[r2SCAN meta-GGA] Co [Fm-3m], C-N pair (interstitial C and interstitial N), 108-site supercell (remark: not checked against measurements; r2SCAN overstates cobalt's moment): binding energy (of the most stable configuration found, positive if they attract) = 0.205 eV
[HSE06 hybrid DFT] A-type lanthana, interstitial O complexed with Ge at the La position, charge +2, spin 1/2, about C1 symmetry, nucleus: La with 7 O at 2.34 to 2.81 Å, 4.78 Å from the atom with the most spin (remark: the isotropic part lacks core polarization): principal ¹³⁹La hyperfine value (smallest in size) = 5.49 MHz, principal ¹³⁹La hyperfine value (middle in size) = 5.59 MHz, principal ¹³⁹La hyperfine value (largest in size) = 9.68 MHz
[PBEsol + non-self-consistent spin-orbit coupling on rescaled r2SCAN geometries] AuAl2 [Fm-3m], free-standing 1.7 nm thick (110) film, 8 atomic layers, 300 K, current along [001] (remark: not checked against measurements): ballistic conductance per width (Fermi level shifted by -0.2 eV) = 10.4 G₀/nm, ballistic conductance per width (Fermi level shifted by -0.1 eV) = 11.1 G₀/nm, ballistic conductance per width (Fermi level shifted by +0.1 eV) = 11.3 G₀/nm, ballistic conductance per width (Fermi level shifted by +0.2 eV) = 10.9 G₀/nm
[r2SCAN+rVV10] Mg-doped wurtzite BeO with Mg on 16.7% of cation sites, zero stress, single Be40Mg8O48 SQS, lowest-energy unconstrained switching path found, 48 f.u. reversed (remark: not checked against measurements): switching barrier = 43.0 meV per formula unit
[HSE06 hybrid DFT] zinc-blende indium(III) phosphide, Ga at the P position, charge 0, spin 1, about C3v symmetry, nucleus: P with 4 In at 2.56 to 2.57 Å, 4.18 Å from the atom with the most spin, mean of 6 alike (remark: the ground state is unsure; the isotropic part lacks core polarization): principal ³¹P hyperfine value (smallest in size) = 22.6 MHz, principal ³¹P hyperfine value (middle in size) = 23.4 MHz, principal ³¹P hyperfine value (largest in size) = 59.9 MHz
[HSE06 hybrid DFT] Si2N2O [Cmc21], Al on Si's site next to B on Si's site, charge -1, spin 1/2, about C1 symmetry, nucleus: N with 3 Si at 1.72 to 1.74 Å, 2.85 Å from the atom with the most spin: principal ¹⁴N hyperfine value (smallest in size) = 2.47 MHz, principal ¹⁴N hyperfine value (middle in size) = 2.56 MHz, principal ¹⁴N hyperfine value (largest in size) = 7.28 MHz, core-polarization part of the isotropic ¹⁴N hyperfine coupling = -1.41 MHz
[r2SCAN+rVV10 + harmonic transition-state theory on rescaled r2SCAN geometries and vibrations] titanium aluminide (TiAl) [P4/mmm, no. 123], Cl_{i} diffusion, fastest diffusion direction [001], 1 bar Cl2, dilute limit assumed, compound formation neglected (remark: not checked against measurements; run without spin, though r2SCAN would give the crystal moments): log10 of the permeability in atoms/(m s) (100 °C) = -31.3, log10 of the permeability in atoms/(m s) (400 °C) = -9.2, log10 of the permeability in atoms/(m s) (800 °C) = 1.1
[r2SCAN+rVV10] Q³ α-cristobalite SiO2(101) surface (4.9 SiOH nm⁻²), band of the O-H stretch of weakly hydrogen-bonded OH bonded to Si (the lower in wavenumber of 2 such; one mode per cell) at the reacting site before the step O-HfI3* + NH3 → O-HfI2(NH2)* + HI (earlier: HfI4 binds at O-H and loses I as HI), 1.6 nm² supercell (remark: such values missed their lab check in r2SCAN+rVV10): harmonic wavenumber = 3617 cm-1, harmonic wavenumber with D in place of H = 2635 cm-1
[r2SCAN ΔSCF on r2SCAN+rVV10 geometries] OH-terminated m-HfO2(-111) (terminal OH: 2.3 nm⁻², bridging OH: 2.3 nm⁻²), O atom (in C4FeO4; bonded to C; one of 2 alike) of the adsorbed product of the step Fe(CO)5 → Fe(CO)4* + CO, at a coverage of 0.76/nm² (remark: not checked against measurements; the product may have lower forms): initial-state part of the O 1s shift (relative to O bonded to C in gaseous Fe(CO)5, a mean over 5 such atoms) = -0.40 eV
[HISS] near-interface Si dangling bond with two Si and one Ge back-bonds in the HfO2/SiO2/Si-strained Si0.5Ge0.5(001) stack, 0.5 Å into the Si0.5Ge0.5 from interface 1, the upper (001) face of Si0.5Ge0.5 against SiO2, total charge 0, reaction: Si-H → bare Si + H in a nearby bond (remark: one path at one site in one model; the same calculation in HSE06 missed its lab check): forward barrier = 2.81 eV
[optB88-vdW on rev-vdW-DF2 geometries] pristine (111) facet of Au, ordered monolayer of the sulfonic acid C6H6O3S (R-SO3H → RSO3* + ½ H2, R = phenyl), Γ = 3.43 molecules nm⁻², 1/cell (remark: this kind of calculation missed its lab check; such changes were mostly too negative; noisy by about 0.05 eV; without the herringbone reconstruction): change in work function on coating = -1.42 eV
[r2SCAN+rVV10] Si(001)-(2×1) surface terminated with hydrogen except at the reaction site, band of the umbrella of GeH3 bonded to Ge (one mode per cell) at the reacting site after the step Ge2H6(g) → Ge2H5* + H* (at the two atoms of one dimer (bare Ge and bare Ge)), 2.4 nm² supercell (remark: the product may have lower forms): harmonic wavenumber = 783 cm-1, harmonic wavenumber with D in place of H = 561 cm-1
[transition-state theory with Eckart tunneling on ωB97M-V//ωB97X-D3(BJ)] ligand-exchange reaction (cod)Pt(CH3)2 + GeH4 → (cod)PtH(CH3) + GeH3CH3 in the gas phase, cod: 1,5-cyclooctadiene (remark: not checked against measurements): log10 of the reaction probability per collision (100 °C, high-pressure limit) = -21.8, log10 of the reaction probability per collision (200 °C, high-pressure limit) = -18.2, log10 of the reaction probability per collision (300 °C, high-pressure limit) = -15.9, log10 of the reaction probability per collision (400 °C, high-pressure limit) = -14.3
[PBEsol + non-self-consistent spin-orbit coupling on rescaled r2SCAN geometries] triniobium aluminide (Nb3Al) [Pm-3n, no. 223], freestanding 0.98 nm thick membrane with (100) surface orientation, made, 7 atomic planes, top and bottom surfaces both Al/Nb-terminated, 300 K, in-plane transport along the more conductive <100> direction (remark: not checked against measurements; functionals differ widely on its moments): ballistic conductance per width (Fermi level shifted by -0.2 eV) = 5.41 G₀/nm, ballistic conductance per width (Fermi level shifted by -0.1 eV) = 5.94 G₀/nm, ballistic conductance per width (Fermi level shifted by +0.1 eV) = 4.79 G₀/nm, ballistic conductance per width (Fermi level shifted by +0.2 eV) = 4.85 G₀/nm
[LAK on r2SCAN geometries] hexagonal InN (P63mc) in which O substitutes for 1.39% of the N (dopant concentration 4.5×10²⁰ cm⁻³), periodic neutral impurities, r2SCAN lattice of the undoped host, spin-orbit coupling neglected (remark: not checked against measurements): Fermi level above the conduction band edge (undoped host with as many electrons in jellium) = 1.181 eV
[transition-state theory on PBEsol with r2SCAN+rVV10's prefactor] Pt monomer on Ir(100) (remark: the same calculation in r2SCAN+rVV10 missed its lab check on barriers; the prefactor is assumed, and may be tenfold off): rate per path of exchange with a surface atom (25 °C) = 3.6e-08 s⁻¹, rate per path of exchange with a surface atom (100 °C) = 0.00034 s⁻¹, rate per path of exchange with a surface atom (250 °C) = 11 s⁻¹, rate per path of exchange with a surface atom (400 °C) = 3700 s⁻¹
[ωB97X-D3(BJ)] pre-reactive complex of the abstraction Ti(CH3)Cl3 + SiCl3 → Ti(CH3)Cl2 + SiCl4 in the gas phase, multiplicity = 2: entropy at 298 K and 1 bar relative to the separated reactants = -166.6 J/(mol K), Ti-Si distance (additional bond between the two reactants) = 3.17 Å, Ti-Si Mayer bond order (additional bond between the two reactants) = 0.18, total Hirshfeld charge on the first reactant's atoms = -0.03 e, net spin population on the first reactant's atoms = 0.23
[RPBE] Nb diffusion along the coincidence interface of Mo(110) with Ti-terminated TiN(111), matched at 14:13 surface cells, rotated by 0.8°, TiN strained by 0.2% and -2.7% (remark: the same calculation in r2SCAN missed its lab check; an idealized interface): energy of the substitutional Nb above the most stable state of Nb there = 0.00 eV, energy of the pair of substitutional Nb and a vacancy on Mo sites above the most stable state of Nb there = 2.58 eV
[r2SCAN+rVV10] tetragonal (P42/nmc) ZrO2 with Mg on 3.12% of the cation sites, compensating vacancies on 1.56% of the O sites and uncompensated vacancies on 3.12% of the O sites, stress-free, one quasi-random Zr31MgO61 cell: effective coordination number of Mg = 5.1, mean bond length of Mg = 2.097 Å, effective coordination number of Zr = 6.5, mean bond length of Zr = 2.153 Å, effective coordination number of O = 3.4, mean bond length of O = 2.152 Å
[HSE06 hybrid DFT] diamond (carbon), substitutional Al complexed with substitutional Al, charge +1, spin 1/2, about Cs symmetry, nucleus: C with 4 C at 1.50 to 1.56 Å, 1.5 Å from the atom with the most spin: isotropic ¹³C hyperfine coupling a = -12.4 MHz, axial ¹³C hyperfine coupling b (A∥ = a + 2b) = 1.75 MHz, net spin on the atom (in its Voronoi cell) = 0.003 electrons, net s spin on the atom (in its PAW sphere) = -0.002 electrons, net p spin on the atom (in its PAW sphere) = -0.001 electrons
[r2SCAN meta-GGA] cubic boron nitride, C at the N position, total spin moment of 0 μB in the +1 charge state and 1 μB in the 0 charge state (remark: one charge would lose its carrier to a band; from an extrapolated curve; such values missed their lab check): relaxation energy (charge +1, from the geometry of charge 0) = 0.24 eV, Huang Rhys factor (charge +1, from the geometry of charge 0) = 2.4
[HSE06 hybrid DFT] an O vacancy near the interface of amorphous La2O3 on amorphous SiO2, 6.0 Å into the amorphous SiO2 from interface 1, at a site bonded to 2 Si (remark: one site in one model; this method missed its lab check): isotropic Si-29 hyperfine coupling of the atom with the most spin (charge state +1) = -1256.8 MHz
[transition-state theory on r2SCAN+rVV10 with PBEsol's prefactor] Ti monomer on Hf(0001) (remark: this method missed its lab check on barriers; the slab's magnetism may be an artefact; only a scale, as the barrier is under 3 kT): rate per path of hopping in the easiest direction (250 °C) = 1.1e+11 s⁻¹, rate per path of hopping in the easiest direction (400 °C) = 2.1e+11 s⁻¹
[HSE06 hybrid DFT] cassiterite (stannic oxide), Br_{i} diffusion, path: the lowest for long-range travel along one line, charge +1 (remark: a rival form or path lies close; not checked against measurements): lowest principal value of the saddle's elastic dipole less the ground state's orientation average (positive if it expands the crystal) = -16.8 eV, middle principal value of the saddle's elastic dipole less the ground state's orientation average (positive if it expands the crystal) = -9.7 eV, highest principal value of the saddle's elastic dipole less the ground state's orientation average (positive if it expands the crystal) = 17.6 eV
[HSE06 hybrid DFT] gallium substituting for hafnium near the interface of amorphous HfO2 on amorphous InGaZnO4, at a depth of 2.0 Å in amorphous HfO2 from interface 2, 6-fold coordinated by O (remark: one site in one model; involves a charge at which the stack's own anions bond to each other; not converged with the cell's size; this method missed its lab check; includes rebonding): mass-weighted displacement ΔQ between the charge states (+1/-1) = 18.2 amu^½ Å
[r2SCAN on HSE06 geometries] theta-aluminum oxide [C2/m, no. 12], H interstitial defect complexed with a vacant Al site, charge -1, spin 1/2, on the Al site with 4 O at a mean 1.77 Å, about Cs symmetry, nucleus: O with 2 Al at 1.89 to 1.90 Å, with the most spin: quadrupole coupling eQVzz/h of ¹⁷O = -14.6 MHz, net spin on the atom (in its Voronoi cell) = 0.852 electrons
[HSE06 at r2SCAN's lattice] ZB gallium(III) arsenide, H interstitial defect complexed with O at the As position, charge +2, Cs symmetry, local vibrational mode: the 2nd highest of 5, a bend or wag of H across its bond to O: harmonic wavenumber (64-site cell, one k-point) = 1032 cm-1
[r2SCAN meta-GGA] cubic yttria, interstitial O complexed with Ge at the Y position, charge +2, C1 symmetry, local vibrational mode: the only one found about its light atoms, mainly a stretch of O-O: share of the mode's kinetic energy (on an O 1.43 Å from the defect's O) = 0.49, share of the mode's kinetic energy (on the defect's O) = 0.48, angle of the motion from a ⟨110⟩ direction (for the defect's O) = 11 degrees
[r2SCAN meta-GGA] amorphous Ga-Zn oxide (Ga:Zn = 1:5), Zn atom (bonded to 4 O at 1.92 to 2.07 Å), defect-free, quenched sample 6 (remark: such values missed their lab check; a learned potential made the glass): quadrupole coupling C_Q of ⁶⁷Zn = -17.3 MHz, field-gradient asymmetry η = 0.36
[optB88-vdW//rev-vdW-DF2] transfer of the cyclic CCHCHCHCH ligand from adsorbed Ru(cyclo[CCHCHCHCH])(C2H5)(CO)2 to the Ru(10-11) surface, giving Ru(C2H5)(CO)2* and cyclo[CCHCHCHCH]* (remark: the same calculation in rev-vdW-DF2 missed its lab check; a ligand is bound by another atom than usual; an adsorbate's ring lies on the surface, and has nearly left its metal): activation barrier from the adsorbed reactant = 0.83 eV
[PBEsol ΔSCF on r2SCAN+rVV10 geometries] bare 4H-polytype SiC(11-20), C atom (bonded to 2 O and C, and to C of the surface) of intact adsorbed acetic acid, at a coverage of 0.93/nm² (remark: at best metastable, as a reacted form is lower): core-level C 1s binding energy (from the vacuum level of the adsorbate-free surface, calibrated to one measured line) = 293.47 eV, core-level C 1s binding-energy shift (relative to the substrate's own line) = 5.37 eV
[r2SCAN+rVV10//rev-vdW-DF2] the reaction SiH3CH3* → SiH2CH3* + H* on Ru/Si-terminated CsCl-type RuSi(110) precovered with 7.2 Cl per nm², 0.97 nm² cell (remark: the same calculation in rev-vdW-DF2 missed its lab check on clean surfaces' barriers; the layer rearranges into a higher form than its reference, and a lower one may exist; the surface itself rearranges): activation barrier from the adsorbed reactant = 0.65 eV